Task: estimate the r2SCAN meta-GGA result for an O atom (bonded to 2 In and 1 Ga; to 3 In and 1 Ga without the defect; 2.29 Å from the defect) at an O vacancy (charge +2; the missing O was bonded to 2 In and 1 Ga; nearest metals Ga at 2.0 Å, In at 2.2 Å, In at 2.6 Å, In at 3.0 Å and Ga at 3.4 Å) in amorphous ternary oxide containing indium and gallium in a mole ratio of 2 to 1 (remark: such values missed their lab check; a learned potential made the glass).
Answer: ¹⁷O quadrupolar coupling constant C_Q 5.33 MHz and quadrupolar asymmetry parameter ηQ 0.07

Q: What does HSE06 hybrid DFT give for a Be atom occupying an Al lattice site in ordered AlSb0.75As0.25 in No. 215 (ordered alloy, chemical potentials referenced to the elemental phases) (remark: not checked against measurements)?
A: The E_form (EF at midgap) is 0.75 eV, the stable charge state q at midgap EF is -1 e and the formation energy at the VBM for charge state -1 is 1.47 eV.

Task: estimate the HISS result for a N atom occupying an O lattice site paired with a Zn vacancy in indium gallium zinc oxide (InGaZnO4) in No. 10 (ordered-cation model, O site with local environment Ga×2, Zn×2, mean 1.99 Å, N↑ − N↓ equivalent to 2 μB at q = +1 and 1 μB at q = 0) (remark: one charge is never the lowest (negative U); such values missed their lab check).
Answer: vertical optical ionization energy, electron to the conduction band, initial charge state 0 2.68 eV and Eem for hole capture at q = 0 (vertical, if radiative) 1.36 eV

Task: estimate the LDA on r²SCAN+rVV10 geometries result for a freestanding (110)-oriented rutile SnO2 (P42/mnm) film 6 cation layers thick (Al-doped on Sn sites in a 2×1 cell, 2 Al and 1 O vacancy per 43 Å² cell, bare, dopants in the outermost cation layer) (remark: the same calculation in r2SCAN+rVV10 missed its lab check).
Answer: solute segregation energy E_segr from the film's mid-thickness (negative for favourable segregation) -0.167 eV per Al

Q: What does binary-encounter-Bethe (BEB) theory on G0W0 levels//ωB97X-D3(BJ) give for gaseous BCl(OEt) (name: chloro(ethoxo)boron) (remark: not checked against measurements)?
A: The electron energy at the ionization cross section maximum is 76 eV.

Q: What does optB86b-vdW on r²SCAN geometries give for Pt diffusion by exchange with a vacancy in vanadium nitride (VN) in No. 187 (at a V lattice site with a paired V vacancy, rich limits bounded by the pure elements or by spontaneously forming vacancies, no competing compounds included) (remark: the same calculation in r2SCAN missed its lab check; a structure wasn't relaxed in its final electronic state; diffusion in real samples may be far faster)?
A: The activation energy of diffusion with equilibrium vacancies, V-rich is 6.82 eV and the activation energy of diffusion with equilibrium vacancies, N-rich is 4.08 eV.

Q: What does rev-vdW-DF2 give for the reaction Ir(hfac)(CO)2* → Ir(hfac)(CO)* + CO* on Ir(211) precovered with 4.4 Al per nm² (1.82 nm² cell, hfac: hexafluoroacetylacetonate)?
A: The dTS(Ir-C), breaking bond is 3.05 Å, the absolute value of the transition-state imaginary frequency, frozen slab is 160 cm-1, the q_ads(TS), net Bader charge is -2.34 e and the ZPE difference between transition state and initial state is -0.03 eV.

Q: What does RPBE//rev-vdW-DF2 give for the decomposition of surface-bound CH3CH2I to surface-bound C2H5 and I on Rh(111) with 3.0 coadsorbed CH2CHCH2 per nm² (simulation cell of 1.01 nm² in the surface plane)?
A: The transition-state energy relative to the separately adsorbed products is 1.66 eV and the TS energy shift, covered minus clean surface, gas-referenced is 0.93 eV.

Task: estimate the ωB97M-V/SMD//B3LYP-D4 with no outer waters result for aqueous [Zr(C5H7O2)2(H2O)4]²⁺ (square antiprismatic, singlet, ligand bound by 4 carbonyl O; ligand, in any protonation state: acetylacetonate).
Answer: ε_HOMO -9.316 eV, lowest unoccupied molecular orbital (LUMO) energy (state may be diffuse) 0.034 eV, continuum solvation free energy ΔG_solv -738.0 kJ/mol and dipole moment μ about the centre of mass 10.14 D

Q: What does HSE06 hybrid DFT give for defect complex V_O + 2 F near the heterointerface of an amorphous HfO2 film on amorphous SiO2 (in the amorphous SiO2, 0.8 Å away from interface 1) (remark: one site in one model; not checked against measurements)?
A: The passivation energy gain relative to 2 free F atoms (positive = bound), for charge 0 both with and without the added atoms is 8.83 eV, the E_bind(2 F) referenced to free atoms, positive for binding, at EF = midgap of a-HfO2 is 8.83 eV and the total energy gain from adding 2 free F atoms, with the Fermi level at the bottom of the conduction band of amorphous HfO2 is 8.83 eV.

Q: What does r²SCAN on HSE06 geometries give for an Y atom occupying a La lattice site in hexagonal La2O3 in No. 164 (charge -1, spin 1/2, about Cs symmetry, nucleus: La with 7 O at 2.30 to 2.76 Å, 6.74 Å from the atom with the most spin) (remark: the defect's images may have set the spin's place)?
A: The spin-up minus spin-down electron count in the atom's Voronoi cell is 0.007 electrons.

Task: estimate the HSE06 on r²SCAN geometries result for an In atom (bonded to 5 O; to 6 O without the defect; 2.89 Å from the defect) at interstitial H (charge -1; as a hydroxyl; nearest metals Ga at 2.5 Å, Ga at 2.6 Å, Ga at 2.6 Å, In at 2.8 Å and In at 2.8 Å) in amorphous In-Ga-Zn-O (In:Ga:Zn = 3:2:1) (remark: such values missed their lab check, which had only other elements; a learned potential made the glass; it may ionize in a larger cell; metals trap two of the electrons, and in HSE06 such forms are almost never as stable as charge +1; includes a lasting rearrangement of the glass).
Answer: ¹¹⁵In nuclear quadrupole coupling constant (C_Q) 184 MHz

Task: estimate the rev-vdW-DF2 result for the band of the O-H stretch of hydrogen-bonded OH bonded to Hf (one mode per cell) at the reacting site before the step O-H* + MoO2Cl2 → O-MoO2Cl* + HCl on amorphous HfO2 with 6.7 OH per nm² (1.2 nm² cell) (remark: one small patch, and a learned potential made the glass).
Answer: mean bond distance of the stretching bonds 0.981 Å

Q: What does CCSD(T)//ωB97X-D3(BJ) give for the gas-phase reaction Rh(CH3O)2Cl + CH3OH → Rh(CH3O)3 + HCl (remark: the same calculation in ωB97M-V missed its lab check on activation energies; the saddle lies below the separated products; its basis overbinds saddles with such heavy atoms, so the barrier is probably too low)?
A: The 298 K activation enthalpy for the singlet channel measured from the separated-reactant asymptote is 45.9 kJ/mol.

Task: estimate the r²SCAN ΔSCF on HSE06 geometries result for a Ge atom (bonded to 3 Si at 2.40 to 2.54 Å; 2.1 Å from the defect's centre; 2.1 Å into the Si0.5Ge0.5 from the interface) at a Si vacancy (charge 0; 0.7 Å into the Si0.5Ge0.5 from the interface) in a stack of Si0.5Ge0.5 biaxially strained to match the underlying Si(001) substrate (remark: atoms' shifts narrowly missed their lab check; one small model of the interface).
Answer: Ge 2p BE shift (reference: mean line position inside defect-free Si0.5Ge0.5) -0.25 eV

Q: What does optB86b-vdW on r²SCAN geometries give for Rh migration by the vacancy mechanism in Ti5Si3 in P63/mcm (on Ti's site, paired with a vacancy of Ti) (remark: not checked against measurements; activation energies built on it missed their lab check)?
A: The Em along [001] is 2.75 eV, the upper-bound activation energy for migration in three dimensions is 3.33 eV and the E_saddle,max (solute hops) − E_min (solute–vacancy pair) is 2.75 eV.

Task: estimate the DFT-LDA result for Hf0.5Zr0.5O2 (polar orthorhombic, No. 29) doped with La and Ta on 6.25% and 6.25% of the cation sites respectively (polar-phase (001) in-plane lattice, ε∥ = 0%, this phase in its lowest-energy epitaxial orientation, single quasirandom Hf14Zr14La2Ta2O64 supercell) (remark: not checked against measurements).
Answer: relative energy with respect to the ferroelectric Pca2_1 film 0.0 meV per formula unit

Q: What does r²SCAN+rVV10 give for a short-circuited metal-ferroelectric-metal capacitor with (001)-oriented Pca21 Hf0.5Zr0.5O2 and RuAl(110) electrodes (10 cation planes thick, ordered alloy, CsCl-type RuAl strained to fit the film, abrupt single-domain model, polarization counted from cubic fluorite, planes counted from the interface that the polarization points away from) (remark: not checked against measurements)?
A: The out-of-plane component of the cation–anion relative polar displacement for cation layer 2 is 0.28 Å, the out-of-plane component of the cation–anion relative polar displacement for cation layer 3 is 0.29 Å, the out-of-plane component of the cation–anion relative polar displacement for cation layer 4 is 0.29 Å, the out-of-plane component of the cation–anion relative polar displacement for cation layer 5 is 0.29 Å, the out-of-plane component of the cation–anion relative polar displacement for cation layer 6 is 0.29 Å and the out-of-plane component of the cation–anion relative polar displacement for cation layer 7 is 0.29 Å.

Q: What does r2SCAN meta-GGA give for a Ta atom occupying a Si lattice site in zirconium silicide (ZrSi2) in No. 63 (lowest-energy inequivalent site) (remark: not checked against measurements)?
A: The dissolution energy of Ta with elemental bulk Ta and Si as reference states is 1.60 eV.

Q: What does r²SCAN+rVV10 give for the reaction Ni(PEt3)* + PEt3(g) → Ni(PEt3)2* at the added Ni atom (originally bonded to 4 Cl) on NiCl2(10-14) with one added NiCl2 unit (1.44 nm² cell) (remark: not checked against measurements; another spin state is close in energy)?
A: The ligand uptake energy (negative = exothermic) is -1.41 eV.

Q: What does r²SCAN with HSE06 band edges give for a Ta interstitial in ordered Mg0.125Zn0.875Se in No. 216 (atomically ordered alloy) (remark: a lower state may be missing)?
A: The E_ZPL (hole capture, initial charge +1) is 1.97 eV, the relaxation energy E_rel (hole capture, initial charge +1) is 0.52 eV, the average phonon energy for hole capture in charge state +1 is 18 meV, the lower bound on the HR factor for hole capture at charge +1 is 28.4, the classical NMP hole-capture barrier (initial charge state +1) is 1.00 eV and the PL band width W(300 K) for hole capture by the +1 state is 0.39 eV.

Q: What does GGA-PBEsol give for the band of the In-Cl stretch of Cl bonded to In (one mode per cell) at the reacting site after the step MoO2Cl2 → MoO2Cl* + Cl* on bare InP(110) (lateral cell size 1.5 nm²) (remark: the product may have lower forms)?
A: The mean bond distance of the stretching bonds is 2.375 Å.

Q: What does rev-vdW-DF2 give for the reaction Ru(tmm)(CO)3* → Ru(CH2C(CH)CH2)(CO)3* + H* on Al-terminated RuAl(100) precovered with 16.1 H per nm² (1.61 nm² cell, tmm: trimethylenemethane) (remark: this method missed its lab check on clean surfaces' barriers; any barrier to entering the layer is left out)?
A: The apparent activation barrier, referenced to the gas-phase reactant is -0.93 eV.

Task: estimate the rev-vdW-DF2 result for the band of the C-C stretch of CH bonded to two C and Hf (the lower in wavenumber of 2 such; 2 modes per cell) at the reacting site after the step O-H* + HfCp2Cl2 → O-Hf(C5H5)2Cl* + HCl on low-cristobalite SiO2(101) (single-silanol coverage: 4.9 nm⁻²) (lateral cell size 1.6 nm²) (remark: such values missed their lab check in r2SCAN+rVV10; the product may have lower forms).
Answer: intensity-weighted mean harmonic frequency 1129 cm-1